At the AM05 level, monoclinic Co2GeSi (001) in P21, No. 4 (4.5 Å thick layer) shows a work function φ of 4.41 eV.